When Fe0.6Ni0.4 (alloy, Fm-3m) is measured, the saturation moment per atom is 1.82 μB. LAK gives Fe3Ni2 (C2/m) a net moment of 2.0 μB/atom. DFT-PBE predicts that ordered Zr₀.₅Ti₀.₅N(101̄0) (R3̄m) (3.6 Å slab) has a work function of 3.7 eV. DFT (LDA) gives Fe₂Pt₈Co₅Ni (I4̄2m) (remark: doubtful: it includes the strain energy of another functional's geometry) an energy of mixing from FePt4Ni3 and FePt4Co3 in the P-4m2 structure of 0.004 meV/atom. DFT-PBE predicts that Ge₅C₃ (P4̄3m) has a longitudinal speed of sound in a polycrystal of 6.612 km/s, a transverse speed of sound in a polycrystal of 4.118 km/s and an elastic Debye temperature of 548.3 K. DFT-PBE predicts that InGaAlAs₃(010) (Imm2) (4.1 Å slab) has an electron affinity of 3.7 eV. WC predicts that Ge incorporated on the Ga sublattice (Ge_Ga) in A15 Mo₃Ga (on 1 of 8 sublattice sites) (remark: doubtful: it includes the strain energy of another functional's geometry) has a substitution energy of 0.0 eV. DFT-PBEsol gives TiNbSi₄ (Amm2) a lattice constant a of 3.575 Å, a lattice constant b of 3.524 Å, a lattice constant c of 13.58 Å, a density of 4.912 g/cm³, a mean distance to the nearest neighbour of 2.501 Å and a shortest distance between two atoms of 2.408 Å. PBE+D3(BJ) gives an atomically thin sheet of platinum disulphide (P3̄m1) (3-layer) (remark: without LO-TO splitting) a top optical phonon of 341 cm-1.